formula  symmetry  system  theory  remark  result  measured
Ag5Al2  I4/mmm  at 7.5 GPa  MS0  -  density of states N(E) averaged over approximately E_F ± 0.2 eV 0.216 states/eV per atom  -
CaWF6  Fm-3m, No. 225  -  WC  -  density of states N(E) averaged over approximately E_F ± 0.2 eV 1.846 states/eV per atom  -
Ge6Si3C  R3m, No. 160  (0001) biaxial strain, ε = +2.4%  AM05  -  density of states N(E) averaged over approximately E_F ± 0.2 eV 0.066 states/eV per atom  -
iron digermanide (FeGe2)  I4/mcm, No. 140  -  HSE06 hybrid DFT  -  density of states N(E) averaged over approximately E_F ± 0.2 eV 0.221 states/eV per atom; spin polarization around the Fermi energy 32.08 %; largest on-site spin moment 2.426 μ_B  ordered moment 1 μB (for Fe, 4.2 K, approximate)
Au5Ag4Sb  P3m1, No. 156  -  optB88-vdW  -  density of states N(E) averaged over approximately E_F ± 0.2 eV 0.264 states/eV per atom  -
Ir4AgCu  Amm2, No. 38  uniaxial [010] strain of -2.4%  HSE06 hybrid DFT  -  density of states N(E) averaged over approximately E_F ± 0.2 eV 0.634 states/eV per atom; energy relative to the unstrained structure 9.228 meV/atom; axial stress under uniaxial loading (tensile positive) -9.006 GPa  -
MgTlO6Cl  P312, No. 149  -  SCAN  -  density of states N(E) averaged over approximately E_F ± 0.2 eV 0.453 states/eV per atom  -
Rh2Cd3  P-3m1, No. 164  -  vdW-DF-cx  -  density of states N(E) averaged over approximately E_F ± 0.2 eV 0.400 states/eV per atom  -
Pt2Al3  P-3m1, No. 164  uniaxial [0001] strain of +1.2%  DFT-LDA  -  density of states N(E) averaged over approximately E_F ± 0.2 eV 0.168 states/eV per atom; energy relative to the unstrained structure 1.814 meV/atom; axial stress under uniaxial loading (tensile positive) 3.076 GPa  -
half-Heusler MgCuSb  F-43m  +1.5% biaxial strain in the (001) plane  r2SCAN meta-GGA  -  density of states N(E) averaged over approximately E_F ± 0.2 eV 0.108 states/eV per atom; energy relative to the unstrained structure 3.048 meV/atom; direction-averaged in-plane stress σ_ip (positive for tension) 1.715 GPa  -
Ca2In  Cmcm, No. 63  -  optB88-vdW  doubtful  density of states N(E) averaged over approximately E_F ± 0.2 eV 0.772 states/eV per atom  -
Pt5CuP  P4/mmm, No. 123  uniaxial [100] strain of +1.2%  LAK  -  density of states N(E) averaged over approximately E_F ± 0.2 eV 0.716 states/eV per atom  -
CdSn2HgSe4  P2/m, No. 10  -  HSE06 hybrid DFT  -  density of states N(E) averaged over approximately E_F ± 0.2 eV 0.167 states/eV per atom  -
Pb2ZnTcO6  I4/m, No. 87  -  r2SCAN meta-GGA  doubtful: a missing or small moment may come from starting with too little spin, or none  density of states N(E) averaged over approximately E_F ± 0.2 eV 0.454 states/eV per atom  -
RhCo3Ag2  Amm2, No. 38  -  r2SCAN meta-GGA  -  density of states N(E) averaged over approximately E_F ± 0.2 eV 0.621 states/eV per atom; spin polarization around the Fermi energy -48.78 %; largest on-site spin moment 2.131 μ_B  -
Ni2Ag2In5Bi  P3m1, No. 156  under 1 GPa  DFT (PBEsol)  -  density of states N(E) averaged over approximately E_F ± 0.2 eV 0.466 states/eV per atom  -
NiAl2  C2/m, No. 12  (100) biaxial strain, ε = -1.5%  DFT (PBEsol)  -  density of states N(E) averaged over approximately E_F ± 0.2 eV 0.443 states/eV per atom; energy relative to the unstrained structure 4.493 meV/atom; direction-averaged in-plane stress σ_ip (positive for tension) -3.375 GPa  -
Ru7Al3  C2/m, No. 12  at the lattice parameters of Ru7Ga3  r2SCAN meta-GGA  -  density of states N(E) averaged over approximately E_F ± 0.2 eV 0.721 states/eV per atom  -
CuGeSbSe  R3m, No. 160  -  r2SCAN meta-GGA  -  density of states N(E) averaged over approximately E_F ± 0.2 eV 0.098 states/eV per atom  -
γ-MoNi3  -  -  DFT (PBEsol)  -  density of states N(E) averaged over approximately E_F ± 0.2 eV 0.779 states/eV per atom  -
RuSn2  P4/mmm, No. 123  -  OFR2  -  density of states N(E) averaged over approximately E_F ± 0.2 eV 0.498 states/eV per atom; average Fermi velocity 2.829 10⁵ m/s  -
Tl5CuO2Te  P4/mmm, No. 123  -  LDA+U  -  density of states N(E) averaged over approximately E_F ± 0.2 eV 0.255 states/eV per atom  -
D022 ZrAl3  I4/mmm  -  DFT (PBEsol)  -  density of states N(E) averaged over approximately E_F ± 0.2 eV 0.345 states/eV per atom; average Fermi velocity 5.898 10⁵ m/s; modulus of rigidity (Hill average) 87.14 GPa; Young's modulus (Voigt–Reuss–Hill average) 206.1 GPa; elastic tensor component C11 194.1 GPa; elastic tensor component C12 91.87 GPa  ZrAl3 (tetragonal, I4/mmm): Young's modulus 196 GPa
molybdenum mononitride (MoN)  Pnma, No. 62  uniaxial [001] strain of -1.6%  DFT (PBEsol)  -  density of states N(E) averaged over approximately E_F ± 0.2 eV 0.418 states/eV per atom; energy relative to the unstrained structure 3.513 meV/atom; axial stress under uniaxial loading (tensile positive) -7.205 GPa  -
Fe3Ir5CoNi  Pm  -  r2SCAN meta-GGA  doubtful: the cells may be in different spin or electronic states, so their differences needn't come from the stated change  density of states N(E) averaged over approximately E_F ± 0.2 eV 1.078 states/eV per atom; spin polarization around the Fermi energy 16.69 %; largest on-site spin moment 2.860 μ_B  -
Y4Ru2NiGa  R-3m, No. 166  at the lattice parameters of Sc4Ru2NiGa  DFT (PBEsol)  -  density of states N(E) averaged over approximately E_F ± 0.2 eV 0.584 states/eV per atom  -
MnAu5Sb  P4/mmm  -  r2SCAN meta-GGA  -  density of states N(E) averaged over approximately E_F ± 0.2 eV 0.380 states/eV per atom; spin polarization around the Fermi energy -11.77 %; modulus of rigidity (Hill average) 22.72 GPa; Young's modulus (Voigt–Reuss–Hill average) 63.76 GPa; elastic tensor component C11 128.5 GPa; elastic tensor component C12 97.94 GPa  -
Mg4In4Al  Cm, No. 8  -  DFT (PBEsol)  -  density of states N(E) averaged over approximately E_F ± 0.2 eV 0.422 states/eV per atom  -
Ag2In2GaSn3  C222, No. 21  (100) biaxial strain, ε = +1%  DFT (PBEsol)  doubtful  density of states N(E) averaged over approximately E_F ± 0.2 eV 0.352 states/eV per atom  -
Mn2W3Sn  Cmmm, No. 65  -  r2SCAN meta-GGA  -  density of states N(E) averaged over approximately E_F ± 0.2 eV 0.464 states/eV per atom; spin polarization around the Fermi energy -10.12 %; largest on-site spin moment 3.551 μ_B  -
Cu2SiS4  I-42m, No. 121  -  HSE06 hybrid DFT  -  density of states N(E) averaged over approximately E_F ± 0.2 eV 0.615 states/eV per atom  -
Ta3Si5Ge  C2, No. 5  -  r2SCAN+SOC  -  density of states N(E) averaged over approximately E_F ± 0.2 eV 0.333 states/eV per atom  -